First-principles data

RhNi4CuAl6 (#38), V_Ni^{0} defect (site 1 of 4), 24-atom cell, μ_i = μ_i(pure element) by PBEsol -> energy of formation 1.34 eV
SrMg4Zn (#51), V_Zn^{0} defect, 48-atom cell, μ_i = μ_i(pure element) by PET-MAD-S 1.6 (machine-learned potential) -> energy of formation 0.87 eV
In5Al2P4Sb3 (#8), Sb_In^{0} defect (site 1 of 5), 42-atom cell, μ_i = μ_i(pure element) by LDA (remark: doubtful: it includes the strain energy of another functional's geometry) -> energy of formation 1.36 eV
Al3N2P (#8), V_P^{0} defect (site 2 of 2), 36-atom cell, μ_i = μ_i(pure element) by LDA (remark: doubtful: it includes the strain energy of another functional's geometry) -> energy of formation 1.90 eV
ordered Mg0.5Zn0.5O (#25), V_O^{0} defect (site 2 of 6), 32-atom cell, μ_i = μ_i(pure element) by r²SCAN -> energy of formation 4.65 eV
MnCoPtAl (F-43m), neutral Al vacancy, 32-atom cell, from the pure elements by PBEsol -> energy of formation 3.39 eV
In6Ga2N5As3 (#156), V_In^{0} defect (site 3 of 6), 48-atom cell, μ_i = μ_i(pure element) by SevenNet-l3i5 (machine-learned potential) -> energy of formation 3.95 eV
Zn3S2Te (#160), V_Te^{0} defect, 24-atom cell, μ_i = μ_i(pure element) by SevenNet-0 (machine-learned potential) -> energy of formation 2.16 eV
IrNiCu2Al4 (#35), Ir_Ni^{0} defect, 32-atom cell, μ_i = μ_i(pure element) by r²SCAN -> energy of formation -1.45 eV
W2VReS8 (#44), H_i^{0} defect, 24-atom cell, μ_i = μ_i(pure element) by r²SCAN+rVV10 -> energy of formation 1.33 eV
ordered ZnS0.4Se0.2Te0.4 (#160), V_Te^{0} defect (site 2 of 2), 40-atom cell, μ_i = μ_i(pure element) by PET-OMAD-S (machine-learned potential) -> energy of formation 2.61 eV
Ti3Ag2 (#139), Ti_Ag^{0} defect, Ag-rich case, periodic cell with 25 atoms by MACE-MPA-0 (machine-learned potential) (remark: doubtful: it relaxed to a cell whose proportions differ from the given one's by over 8%) -> energy of formation 0.52 eV
Fe3PdNi4 (#51), V_Fe^{0} defect (site 2 of 3), 32-atom cell, μ_i = μ_i(pure element) by r²SCAN -> energy of formation 1.77 eV
Sc5Pd2As (Fmmm), neutral Sc vacancy (11-fold site), 32-atom cell, from the pure elements by BEEF-vdW (remark: doubtful: it includes the strain energy of another functional's geometry) -> energy of formation 1.99 eV
Sc4IrAl3 (#47), V_Al^{0} defect (next to 6 Al and 8 Sc), 32-atom cell, μ_i = μ_i(pure element) by r²SCAN -> energy of formation 1.81 eV
Cs2V5O13 (#107), v_Cs^{0} defect, 40-atom cell, μ_i = μ_i(pure element) by PBEsol -> energy of formation 3.63 eV
Ca2MnPd7P3 (#119), V_Pd^{0} defect (site 1 of 4), 26-atom cell, μ_i = μ_i(pure element) by PBEsol -> energy of formation 1.83 eV
NiCu2Al (#8), V_Al^{0} defect, 36-atom cell, μ_i = μ_i(pure element) by r²SCAN+rVV10 -> energy of formation 1.20 eV
PdNi3Ga3Al (#146), V_Al^{0} defect, 32-atom cell, μ_i = μ_i(pure element) by r²SCAN -> energy of formation 2.89 eV
SnGe (P21), neutral Ge vacancy (site 1 of 3), 24-atom cell, Sn-rich by PBEsol -> energy of formation 1.43 eV
Hg2NiTeO6 (#148), Te_Hg^{0} defect, 40-atom cell, μ_i = μ_i(pure element) by r²SCAN (remark: not the ground state) -> energy of formation 0.52 eV
Ba2ZnGa3Al4 (#115), Al_Ga^{0} defect (4-fold site), 30-atom cell, μ_i = μ_i(pure element) by r²SCAN+SOC (remark: doubtful: it includes the strain energy of another functional's geometry) -> energy of formation 0.30 eV
ordered AlAs0.375Sb0.625 (#6), As_Sb^{0} defect (site 1 of 4), 64-atom cell, μ_i = μ_i(pure element) by HSE06 (remark: doubtful: it includes the strain energy of another functional's geometry) -> energy of formation -0.67 eV
La6RhP2S3 (C2/m), neutral P vacancy, 36-atom cell, from the pure elements by SevenNet-l3i5 (machine-learned potential) -> energy of formation 3.48 eV